DFT results

Calculations on YZn2Ge (P4/mmm) (biaxial ε∥ = +0.8%, (001) plane) with r2SCAN yield a lattice parameter along the a axis of 4.154 Å, a c lattice constant of 4.367 Å, a crystal density of 6.442 g cm⁻³, a mean NN distance of 2.937 Å, a min. Ge–1NN distance of 2.937 Å and a distance from Ge to its farthest first-shell neighbor of 3.013 Å. Calculations on Zn5SSe3Te (Imm2) with r2SCAN yield a lattice parameter along the a axis of 4.039 Å, a cell parameter along the b axis of 4.040 Å, a c lattice constant of 28.39 Å, a crystal density of 5.186 g cm⁻³ and a mean NN distance of 2.449 Å. Calculations on Y2IrAgC (P4/mmm) with r2SCAN yield a lattice parameter along the a axis of 5.018 Å, a c lattice constant of 3.847 Å, a crystal density of 8.399 g cm⁻³, a mean NN distance of 2.405 Å and a mean separation ⟨d⟩ between silver and its 22 closest neighbors of 3.612 Å. With r2SCAN, we obtain for Hf2CrN3 (Immm) a lattice parameter along the a axis of 3.125 Å, a cell parameter along the b axis of 4.481 Å, a c lattice constant of 9.360 Å, a crystal density of 11.43 g cm⁻³ and a mean NN distance of 2.173 Å. Calculations on Sr2MgBi2 (Cmc21) with r2SCAN yield a lattice parameter along the a axis of 4.872 Å, a cell parameter along the b axis of 18.21 Å, a c lattice constant of 8.107 Å, a crystal density of 5.703 g cm⁻³ and a mean NN distance of 3.118 Å. With r2SCAN, we obtain for Cu2ZrAs2 (P-3m1) a lattice parameter along the a axis of 3.946 Å, a c lattice constant of 6.350 Å, a crystal density of 7.140 g cm⁻³ and a mean NN distance of 2.465 Å. With r2SCAN, we obtain for ScAlN2 (P-4m2) a lattice parameter along the a axis of 3.261 Å, a c lattice constant of 4.662 Å, a crystal density of 3.347 g cm⁻³, a mean NN distance of 1.969 Å, a min. Sc–1NN distance of 2.083 Å and a distance from Sc to its farthest first-shell neighbor of 2.083 Å. With r2SCAN, we obtain for CdHg5S2Se4 (P1) (+0.5% biaxial strain in the (001) plane) a lattice parameter along the a axis of 7.487 Å, a cell parameter along the b axis of 7.491 Å, a c lattice constant of 7.439 Å, a crystal density of 7.303 g cm⁻³, a mean NN distance of 2.603 Å and a min. Se–1NN distance of 2.665 Å. With r2SCAN, we obtain for CaPdAlSi2 (I-4m2) a lattice parameter along the a axis of 4.081 Å, a c lattice constant of 10.53 Å, a crystal density of 4.350 g cm⁻³ and a mean NN distance of 2.564 Å. With r2SCAN, we obtain for GaAl2NP2 (Cm) a lattice parameter along the a axis of 12.02 Å, a cell parameter along the b axis of 3.589 Å, a c lattice constant of 5.062 Å, a crystal density of 3.341 g cm⁻³, a mean NN distance of 2.075 Å and a conventional unit cell angle β of 114.7 °. Calculations on SrLi2GeS2Se2 (C2) (biaxial ε∥ = +2%, (001) plane) with r2SCAN yield a lattice parameter along the a axis of 10.59 Å, a cell parameter along the b axis of 6.863 Å, a c lattice constant of 6.731 Å, a crystal density of 3.530 g cm⁻³, a mean NN distance of 2.442 Å and a min. Sr–1NN distance of 3.159 Å. Calculations on SrMgZn2F8 (Cmmm) with r2SCAN yield a lattice parameter along the a axis of 6.692 Å, a cell parameter along the b axis of 7.031 Å, a c lattice constant of 6.648 Å, a crystal density of 4.190 g cm⁻³, a mean NN distance of 2.046 Å and a min. Zn–1NN distance of 1.967 Å. With PBEsol, we obtain for HfTiNb8 (Cmmm) (biaxial ε∥ = +1.5%, (010) plane) a lattice parameter along the a axis of 4.714 Å, a cell parameter along the b axis of 22.85 Å, a c lattice constant of 3.316 Å, a crystal density of 9.014 g cm⁻³, a mean NN distance of 2.786 Å and a min. Nb–1NN distance of 2.741 Å. Calculations on Ba3CaTe4 (Cmmm) (biaxial ε∥ = -2%, (001) plane) with r2SCAN yield a lattice parameter along the a axis of 9.573 Å, a cell parameter along the b axis of 13.53 Å, a c lattice constant of 4.957 Å, a crystal density of 4.978 g cm⁻³, a mean NN distance of 3.341 Å and a min. Ca–1NN distance of 3.253 Å. Calculations on Ca2RhZn3 (R-3m) with r2SCAN yield a lattice parameter along the a axis of 5.382 Å, a c lattice constant of 13.32 Å, a crystal density of 5.652 g cm⁻³ and a mean NN distance of 2.847 Å. With r2SCAN, we obtain for MgZr2Sn (P4/mmm) a lattice parameter along the a axis of 4.387 Å, a c lattice constant of 4.519 Å, a crystal density of 6.216 g cm⁻³ and a mean NN distance of 3.102 Å.